Simulation summary

[r²SCAN on r²SCAN+rVV10 geometries] surface-hydroxylated m-HfO₂(001) (7.6 OH_br/nm²), Cl atom (bonded to Hf of the surface; accepting an H bond from O) of reacted HCl (split into Cl (on Hf) and H (on O)), areal coverage of 0.95 per square nanometer (remark: other products may be lower): ground-state QTAIM charge of Cl = -0.72 e, final-state Bader charge of Cl, including the core-hole charge = 0.04 e, ΔN_Bader of the adsorbate (core-hole state minus ground state, overestimates charge transfer) = 0.23
[r2SCAN meta-GGA] alpha-aluminum oxide, Zn on the Al site complexed with Cl on the O site, charge 0, atom: Cl with 3 Al at 2.13 to 2.23 Å, 1 Zn at 2.35 Å and 6 O at 2.69 to 2.75 Å, part of the defect: Cl Bader charge q (ground state) = -0.87 e
[r²SCAN on r²SCAN+rVV10 geometries] bare Rh(111) slab, Cl atom (bonded to W) of intact adsorbed WOCl4, areal coverage of 1.01 per square nanometer (remark: partly dissociated, with a bond stretched by over 18%; at best metastable, as a reacted form is lower; a charge-transfer final state, so the main line may lie higher): final-state Bader charge of Cl, including the core-hole charge = 0.04 e, ΔN_Bader of the adsorbate (core-hole state minus ground state, overestimates charge transfer) = 0.87